Crystal  Symmetry  Method  Result
Mg(BF4)2  C2/m  r2SCAN+rVV10  B/G ratio 1.04; longitudinal sound velocity v_L 4.58 km/s; transverse sound velocity 2.97 km/s; Debye velocity 3.26 km/s; Debye temperature θ_D 436 K; minimal lattice thermal conductivity (k_min) 1.2 W m⁻¹ K⁻¹
Ca4SiBi  C2/c, No. 15  r²SCAN  net magnetic moment μ 0.06 μB/atom
Ag2V2O7  C2/m, No. 12  r²SCAN  dE_g/dP 8.4 meV/GPa; computed bandgap volume deformation potential α_V -0.25 eV; computed a_V (lowest direct gap) 0.17 eV; log-log slope of magnetic moment versus volume -0.27; hydrostatic bulk modulus 29.8 GPa
YScSi2  Amm2, No. 38  r²SCAN  DOS at E_F 0.50 per eV per atom
Cs3U2O6(PO4)  C2/c, No. 15  r2SCAN shifted to the HSE06 gap with spin–orbit coupling  589 nm refractive index for polarization 37° off the c-axis 1.69; refractive index n along [010] at λ = 589 nm 1.81; refractive index at 589 nm for light polarized at 13° to a 1.83
C12H10BrN3O2S  P-1, No. 2  r2SCAN with spin–orbit coupling  valence-band spin splitting Δ_v 0.00 meV; VB spin-splitting coefficient α 0.00 eV Å; spin-orbit-induced spin splitting in the conduction band 0.00 meV; coefficient α of the linear-in-k spin splitting in the conduction band 0.00 eV Å
Sc3Pd2Ga4  C2/m  r²SCAN  atomic volume 17.3 Å3/atom
O3-NaCoO2  R-3m  r2SCAN+U  B/G ratio 1.49; longitudinal sound velocity v_L 7.70 km/s; transverse sound velocity 4.58 km/s; Debye velocity 5.07 km/s; Debye temperature θ_D 718 K; minimal lattice thermal conductivity (k_min) 2.1 W m⁻¹ K⁻¹